DFT results

1. orthorhombic Cd2GeO4 (space group Imma): HSE06 theoretical bandgap 1.92 eV; vs lab value: Cd2GeO4 (amorphous): optical gap 3.4 eV
2. tetragonal Co7Fe3 (space group P4/mmm), (1 0 5) slab: r²SCAN+rVV10 work function Φ 4.98 eV
3. monoclinic Na2GeS3 (space group P2_1/c): AMSET without the carriers' screening of phonons (r²SCAN's bands fitted to HSE06's, with spin-orbit coupling) Fröhlich scattering fraction for electrons in the impurity-free crystal at 600 K 98 %, best-to-worst-axis S²σ ratio at 600 K from AMSET, at the electron concentration that maximizes the best-axis S²σ 1.7, AMSET-calculated best-axis power factor (PF) at 600 K, maximized over electron concentration 1.8 μW/(cm K²), AMSET n-type conductivity at 600 K for n = 10¹⁹ cm⁻³ 6 S/cm, electron mobility at n = 10¹⁹ cm⁻³ and 600 K (AMSET) 4 cm²/Vs
4. orthorhombic Ta3Ti (space group Immm): r2SCAN modulus of elasticity in shear 46 GPa, Young's modulus E 126 GPa